At the r2SCAN+rVV10 shifted to the HSE06 gap level, C5H7N3OS (P-1) shows a long-wavelength index of refraction of 1.78, an ε_∞ of 3.16, a 589 nm refractive index of 1.82, a long-wavelength birefringence of 0.441, a birefringence (λ = 589 nm) of 0.490 and an Abbe number of 28.

According to r2SCAN shifted to the HSE06 gap, Cu1 K1 Pu1 S3 (Cmcm) has a long-wavelength index of refraction of 2.65, an ε_∞ of 7.00, a 589 nm refractive index of 3.30, a long-wavelength birefringence of 0.702, a birefringence (λ = 589 nm) of 1.369 and a threshold energy for direct absorption of 1 per micrometer of 1.67 eV.

According to r2SCAN shifted to the HSE06 gap, Rb3Tl3ZnF8 (R-3m) has a long-wavelength index of refraction of 1.65, an ε_∞ of 2.73, a 589 nm refractive index of 1.69, a long-wavelength birefringence of 0.009, a birefringence (λ = 589 nm) of 0.015 and an Abbe number of 29.

At the r2SCAN+U shifted to the HSE06 gap level, Cr1 F8 Sr2 (C2/m) shows a long-wavelength index of refraction of 1.53, an ε_∞ of 2.35, a 589 nm refractive index of 1.55, a long-wavelength birefringence of 0.092, a birefringence (λ = 589 nm) of 0.108 and an Abbe number of 33.

At the r2SCAN+U shifted to the HSE06 gap level, Co5 Cu1 O8 (R-3m) shows a long-wavelength index of refraction of 2.55, an ε_∞ of 6.53, a 589 nm refractive index of 3.02, a long-wavelength birefringence of 0.035, a birefringence (λ = 589 nm) of 0.118 and a threshold energy for direct absorption of 1 per micrometer of 2.18 eV.

According to r2SCAN+rVV10 shifted to the HSE06 gap, C14H8ClCuN5O4 (Cc) has a long-wavelength index of refraction of 1.82, an ε_∞ of 3.31, a 589 nm refractive index of 1.87, a long-wavelength birefringence of 0.428, a birefringence (λ = 589 nm) of 0.484 and an Abbe number of 22.

According to r2SCAN+rVV10 shifted to the HSE06 gap, C12H10Br2O6 (P21/c) has a long-wavelength index of refraction of 1.77, an ε_∞ of 3.14, a 589 nm refractive index of 1.85, a long-wavelength birefringence of 0.325, a birefringence (λ = 589 nm) of 0.450 and an Abbe number of 9.9.

According to r2SCAN shifted to the HSE06 gap, Lu1 O3 Y1 (C2) has a long-wavelength index of refraction of 1.91, an ε_∞ of 3.64, a 589 nm refractive index of 1.93, a long-wavelength birefringence of 0.002, a birefringence (λ = 589 nm) of 0.002 and an Abbe number of 47.

At the r2SCAN shifted to the HSE06 gap level, Ba10 Cu1 O30 W5 Zn4 (C2/m) shows a long-wavelength index of refraction of 2.04, an ε_∞ of 4.15, a 589 nm refractive index of 2.07, a long-wavelength birefringence of 0.028, a birefringence (λ = 589 nm) of 0.034 and an Abbe number of 40.

According to r2SCAN shifted to the HSE06 gap + spin-orbit coupling, Bi2 Ca1 Se4 (R-3m) has a long-wavelength index of refraction of 3.60, an ε_∞ of 13.0, a 589 nm refractive index of 3.98, a long-wavelength birefringence of 0.357, a birefringence (λ = 589 nm) of 0.040 and a threshold energy for direct absorption of 1 per micrometer of 0.75 eV.

At the r2SCAN shifted to the HSE06 gap level, F7 Pu1 Ti1 (P2_1) shows a long-wavelength index of refraction of 1.72, an ε_∞ of 2.95, a 589 nm refractive index of 1.98, a long-wavelength birefringence of 0.074, a birefringence (λ = 589 nm) of 0.252 and a threshold energy for direct absorption of 1 per micrometer of 2.25 eV.

According to r2SCAN+rVV10 shifted to the HSE06 gap, Ni2 P2 S3 Se3 (P1) has a long-wavelength index of refraction of 2.80, an ε_∞ of 7.85, a 589 nm refractive index of 3.13, a long-wavelength birefringence of 0.577, a birefringence (λ = 589 nm) of 0.826 and a threshold energy for direct absorption of 1 per micrometer of 2.69 eV.

According to r2SCAN shifted to the HSE06 gap, O5 Pd1 Sr1 V1 (P-1) has a long-wavelength index of refraction of 2.60, an ε_∞ of 6.73, a 589 nm refractive index of 2.48, a long-wavelength birefringence of 1.050, a birefringence (λ = 589 nm) of 0.803 and a threshold energy for direct absorption of 1 per micrometer of 1.86 eV.

At the r2SCAN shifted to the HSE06 gap level, Na2Mg2O3 (P21/c) shows a long-wavelength index of refraction of 1.61, an ε_∞ of 2.60, a 589 nm refractive index of 1.64, a long-wavelength birefringence of 0.013, a birefringence (λ = 589 nm) of 0.015 and an Abbe number of 31.

At the r2SCAN shifted to the HSE06 gap level, F4 Rb1 Sc1 (Cmcm) shows a long-wavelength index of refraction of 1.43, an ε_∞ of 2.04, a 589 nm refractive index of 1.44, a long-wavelength birefringence of 0.024, a birefringence (λ = 589 nm) of 0.025 and an Abbe number of 86.

At the r2SCAN shifted to the HSE06 gap level, rubidium ozonide (RbO3) (P2_1) shows a long-wavelength index of refraction of 1.58, an ε_∞ of 2.51, a 589 nm refractive index of 1.62, a long-wavelength birefringence of 0.290, a birefringence (λ = 589 nm) of 0.344 and an Abbe number of 18.

At the r2SCAN+rVV10 shifted to the HSE06 gap level, As2 Cd1 K4 (R-3m) shows a long-wavelength index of refraction of 2.33, an ε_∞ of 5.44, a 589 nm refractive index of 2.91, a long-wavelength birefringence of 0.613, a birefringence (λ = 589 nm) of 1.164 and a threshold energy for direct absorption of 1 per micrometer of 1.92 eV.

According to r2SCAN+U+rVV10 shifted to the HSE06 gap, Cs3FeBr5 (I4/mcm) has a long-wavelength index of refraction of 1.73, an ε_∞ of 2.98, a 589 nm refractive index of 1.76, a long-wavelength birefringence of 0.005, a birefringence (λ = 589 nm) of 0.006 and an Abbe number of 33.

At the r2SCAN+rVV10 shifted to the HSE06 gap level, Ca2 Ga1 Sb1 Se5 (Cmc2_1) shows a long-wavelength index of refraction of 2.99, an ε_∞ of 8.93, a 589 nm refractive index of 3.55, a long-wavelength birefringence of 0.120, a birefringence (λ = 589 nm) of 0.239 and a threshold energy for direct absorption of 1 per micrometer of 2.07 eV.

At the r2SCAN+rVV10 shifted to the HSE06 gap level, RbNCl (P21/c) shows a long-wavelength index of refraction of 1.44, an ε_∞ of 2.08, a 589 nm refractive index of 1.45, a long-wavelength birefringence of 0.036, a birefringence (λ = 589 nm) of 0.037 and an Abbe number of 54.

At the r2SCAN shifted to the HSE06 gap + spin-orbit coupling level, RaPb2S3 (Immm) shows a long-wavelength index of refraction of 3.08, an ε_∞ of 9.46, a 589 nm refractive index of 3.80, a long-wavelength birefringence of 0.196, a birefringence (λ = 589 nm) of 0.506 and a threshold energy for direct absorption of 1 per micrometer of 1.63 eV.

At the r2SCAN+rVV10 shifted to the HSE06 gap level, Au1 Np1 Sr1 Te3 (Cmcm) shows a long-wavelength index of refraction of 3.12, an ε_∞ of 9.75, a 589 nm refractive index of 3.64, a long-wavelength birefringence of 0.054, a birefringence (λ = 589 nm) of 0.319 and a threshold energy for direct absorption of 1 per micrometer of 1.22 eV.

According to r2SCAN shifted to the HSE06 gap, Ca1 O3 Pd1 (Pnma) has a long-wavelength index of refraction of 3.20, an ε_∞ of 10.3, a 589 nm refractive index of 4.42, a long-wavelength birefringence of 0.157, a birefringence (λ = 589 nm) of 0.258 and a threshold energy for direct absorption of 1 per micrometer of 1.84 eV.

At the r2SCAN+rVV10 shifted to the HSE06 gap level, Bi1 Na2 Rb4 Sb1 (P-6m2) shows a long-wavelength index of refraction of 2.69, an ε_∞ of 7.23, a 589 nm refractive index of 3.21, a long-wavelength birefringence of 0.139, a birefringence (λ = 589 nm) of 0.071 and a threshold energy for direct absorption of 1 per micrometer of 0.84 eV.

At the r2SCAN+rVV10 shifted to the HSE06 gap level, Pa1 Rb2 Se6 U1 (Fm-3m) shows a long-wavelength index of refraction of 3.03, an ε_∞ of 9.17, a 589 nm refractive index of 2.61, a threshold energy for direct absorption of 1 per micrometer of 1.09 eV, a calculated onset–gap separation (E_onset − E_gap) of 0.04 eV and a threshold energy for direct absorption of 10 per micrometer of 1.21 eV.

At the r2SCAN shifted to the HSE06 gap level, hexagonal YGaO3 (P6_3cm) shows a long-wavelength index of refraction of 1.91, an ε_∞ of 3.64, a 589 nm refractive index of 1.94, a long-wavelength birefringence of 0.007, a birefringence (λ = 589 nm) of 0.007 and an Abbe number of 43.

According to r2SCAN+U shifted to the HSE06 gap, Fe1 Mn2 O6 Ta1 (R3) has a long-wavelength index of refraction of 2.22, an ε_∞ of 4.92, a 589 nm refractive index of 2.35, a long-wavelength birefringence of 0.067, a birefringence (λ = 589 nm) of 0.084 and an Abbe number of 8.2.

At the r2SCAN+rVV10 shifted to the HSE06 gap level, Ag2 Ba1 Te2 (I4/mmm) shows a long-wavelength index of refraction of 3.01, an ε_∞ of 9.06, a 589 nm refractive index of 3.58, a long-wavelength birefringence of 0.319, a birefringence (λ = 589 nm) of 1.094 and a threshold energy for direct absorption of 1 per micrometer of 1.55 eV.

At the r2SCAN+U shifted to the HSE06 gap level, zinc manganese oxide (ZnMn2O4) (I4_1/amd) shows a long-wavelength index of refraction of 2.12, an ε_∞ of 4.49, a 589 nm refractive index of 2.20, a long-wavelength birefringence of 0.275, a birefringence (λ = 589 nm) of 0.288 and an Abbe number of 16. In the lab, it shows a refractive index of 2.35 (at 589 nm, middle principal value).

According to r2SCAN+rVV10 shifted to the HSE06 gap, Cl6 Rb1 Sc2 (C2/m) has a long-wavelength index of refraction of 1.86, an ε_∞ of 3.46, a 589 nm refractive index of 1.88, a long-wavelength birefringence of 0.420, a birefringence (λ = 589 nm) of 0.491 and a threshold energy for direct absorption of 1 per micrometer of 1.72 eV.

At the r2SCAN+U shifted to the HSE06 gap level, Cl6 Cs1 Sr1 U1 (P-31c) shows a long-wavelength index of refraction of 1.60, an ε_∞ of 2.56, a 589 nm refractive index of 1.63, a long-wavelength birefringence of 0.018, a birefringence (λ = 589 nm) of 0.020 and an Abbe number of 25.

At the r2SCAN+rVV10 shifted to the HSE06 gap level, Br1 Eu1 H1 S1 (P6_3mc) shows a long-wavelength index of refraction of 1.87, an ε_∞ of 3.51, a 589 nm refractive index of 1.95, a long-wavelength birefringence of 0.088, a birefringence (λ = 589 nm) of 0.131 and an Abbe number of 10.